Calculated properties

Within MACE-MPA-0 (machine-learned potential), PdNi3 [Cmmm] (-0.5% axial strain in the [001] direction) is found to have a volume of 12.2 Å³/atom.